{"compound": "SrCa3Zn2As4", "space_group": "Amm2", "method": "PBE0@PBE", "calculated electronic band gap [eV]": 1.7}
{"compound": "MoSb2", "space_group": "Pnnm, orthorhombic", "system": "biaxially strained by +1.6% in the (001) plane, cell otherwise fixed", "method": "PBE", "calculated electronic band gap [eV]": 0.0}
{"compound": "GaAl2P3", "space_group": "P3m1, trigonal", "method": "r²SCAN", "calculated electronic band gap [eV]": 1.9}
{"compound": "Al2Cu", "space_group": "P-3m1, trigonal", "system": "(11-20) plane strained biaxially by +4.5%", "method": "LDA", "calculated electronic band gap [eV]": 0.0, "lab value": "unstrained Al2Cu (Al2Cu type, I4/mcm): band gap 0 eV (a metal, no gap)"}
{"compound": "Bi4O4TeSe", "space_group": "Cmmm, orthorhombic", "system": "-1% [010] uniaxial strain", "method": "PBE", "remark": "doubtful: the gap is so narrow that the bands may be crossed or inverted", "calculated electronic band gap [eV]": 0.1}
{"compound": "ordered Hf0.75Zr0.25O2", "space_group": "P-4m2, tetragonal", "system": "pressurized to 12 GPa", "method": "PBEsol", "calculated electronic band gap [eV]": 4.3}
{"compound": "FeLi3", "space_group": "Pm-3m, cubic", "method": "optB88-vdW", "calculated electronic band gap [eV]": 0.0}
{"compound": "ordered Ga0.5Al0.5N", "space_group": "R-3m, rhombohedral", "system": "(0001) plane strained biaxially by -2%", "method": "PBE0@PBE", "calculated electronic band gap [eV]": 4.5}
{"compound": "SnSi3", "space_group": "P3m1", "system": "-0.8% biaxial strain in the (0001) plane", "method": "PBE", "calculated electronic band gap [eV]": 0.0}
{"compound": "ScTaO4", "space_group": "P-4m2", "method": "GW (G0W0@PBE)", "calculated electronic band gap [eV]": 4.0}
{"compound": "β-Zn2V2O7", "space_group": "C2/m", "method": "HSE06", "calculated electronic band gap [eV]": 3.7}
{"compound": "wurtzite ZnO", "system": "+2.4% [0001] uniaxial strain", "method": "HSEsol", "calculated electronic band gap [eV]": 2.2, "lab value": "unstrained ZnO (P63mc): band gap 3.44 eV (0 K, direct)"}
{"compound": "K2SrNiN6O12", "space_group": "Fm-3, cubic", "method": "B3LYP", "calculated electronic band gap [eV]": 3.8}
{"compound": "h-MgO", "system": "(11-20) plane strained biaxially by -2.4%", "method": "PBE", "calculated electronic band gap [eV]": 3.4, "lab value": "unstrained MgO (Fm-3m): band gap 7.83 eV"}
{"compound": "SiC4", "space_group": "R3m, rhombohedral", "system": "(0001) plane strained biaxially by -1%", "method": "PBE", "calculated electronic band gap [eV]": 0.5}
{"compound": "ordered Hg0.6Zn0.2Cd0.2Se0.2Te0.8", "space_group": "Cm, monoclinic", "method": "PBE", "calculated electronic band gap [eV]": 0.0}